At the B3LYP-D4/C-PCM level, the first transition state in the aqueous cleavage of the Si-As bond of SiF3-AsH2 (a cluster model of arsenic-doped silicon) by HF (3 further explicit waters, etchant at 1 mol/L, associative path; at this point: Si-F forms and H transfer) shows a Si-As distance (bond to the leaving group) of 2.345 Å, a magnitude of the imaginary frequency of 140 cm-1, a Si-F distance (forming bond) of 2.430 Å and an angle between the forming bond and the bond to the leaving group of 78 degrees.
According to B3LYP-D4/C-PCM, the first intermediate in the aqueous cleavage of the Si-As bond of SiH2(OH)-AsH2 (a cluster model of arsenic-doped silicon) by NH2O⁻ (3 further explicit waters, etchant at 1 mol/L, associative path; at this point: adduct) has a Si-As distance (bond to the leaving group) of 2.416 Å.
At the B3LYP-D4/C-PCM level, the third transition state in the aqueous oxidation of the Si-As bond of SiH2(OH)-AsH2 (a cluster model of arsenic-doped silicon) by H2O2 with HCl (3 further explicit waters, etchant at 1 mol/L, its parts already together, multistep oxidation; at this point: As-O forms, Si-As breaks, O-O breaks and H transfer) shows a Si-As distance (bond to the leaving group) of 2.482 Å and a magnitude of the imaginary frequency of 325 cm-1.